Calculations on single N atom on free-standing graphene, divacancy with 4 rim C → O substitutions with HSE06-D3(BJ) on r2SCAN+rVV10 geometries (remark: barely checked against measurements) yield an E_b (most stable site, vs. free atom, positive when bound) of 2.03 eV, an E_ads(½ N2) at the deepest site of 2.84 eV and a deepest-site energy referenced to an adatom on the defect-free sheet of -1.62 eV.
Calculations on the F-O complex (off-center substitutional F at the Ru site, interstitial O) in ruthenium (P6_3/mmc) (96-atom host supercell) with DFT (r2SCAN) (remark: not checked against measurements; may include binding to the vacancy beside F; the interaction reaches far, so further shells and periodic images may matter) yield a binding energy of the lowest-energy configuration found (positive = attractive) of 2.151 eV.
With HSE06+rVV10 on r2SCAN+rVV10 geometries, we obtain for single Ru adatom on a free-standing pristine 1T-PtS2 monolayer (remark: the same calculation in r2SCAN+rVV10 missed its lab check; may not be converged; at its deepest site the atom has taken the place of one Pt, which it pushed off) an adsorption energy at the most stable site, relative to the isolated atom (positive = bound) of 3.03 eV.
Calculations on lone cesium atom on a free-standing one-layer 1H-MoTe2 membrane with one missing Te atom in the top face with HSE06+rVV10 on r2SCAN+rVV10 geometries (remark: the same calculation in r2SCAN+rVV10 missed its lab check) yield an adsorption energy at the most stable site, relative to the isolated atom (positive = bound) of 3.11 eV, an energy at the top of the pass-through barrier, relative to the atom far from the sheet of 2.24 eV, an energy relative to an adatom on the pristine sheet at its deepest site of -1.32 eV and a transition-state energy of through-layer migration, adatom on the pristine layer as reference of 4.02 eV.
With rev-vdW-DF2 on r2SCAN+rVV10 geometries, we obtain for one cadmium atom on free-standing monolayer 1H-WS2 with a vacancy of one tungsten and three of its sulfur neighbours (cut from the upper face) (remark: the same calculation in r2SCAN+rVV10 missed its lab check) an adsorption energy at the most stable site, relative to the isolated atom (positive = bound) of 0.63 eV, an energy at the top of the pass-through barrier, relative to the atom far from the sheet of -0.08 eV, an energy relative to an adatom on the pristine sheet at its deepest site of -0.47 eV and a transition-state energy of through-layer migration, adatom on the pristine layer as reference of 0.08 eV.
With rev-vdW-DF2 on r2SCAN+rVV10 geometries, we obtain for Cs adatom on a free-standing InSe monolayer containing a single top-layer Se vacancy (remark: the same calculation in r2SCAN+rVV10 missed its lab check) an adsorption energy at the most stable site, relative to the isolated atom (positive = bound) of 2.42 eV and an energy relative to an adatom on the pristine sheet at its deepest site of -0.50 eV.
With PBEsol on rescaled r2SCAN geometries, we obtain for the Ti_Al-N_i pair in copper dialuminide (I4/mcm) (θ-phase, 96 lattice sites per supercell, pair distance 1.92 Å, sharing 1 host neighbour, N sitting next to 3 Al atoms) (remark: not checked against measurements; may not be converged with the k-mesh) an E_bind (> 0 attractive, < 0 repulsive) of 0.099 eV.
Calculations on the Ti_Rh–Ti_Rh defect pair in rhodium (Fm-3m) (108-atom host supercell) with PBEsol on rescaled r2SCAN geometries (remark: the same calculation in r2SCAN missed its lab check on indium's pairs in Cu and Ag; the interaction reaches far, so further shells and periodic images may matter) yield a binding energy of the lowest-energy configuration found (positive = attractive) of -0.070 eV.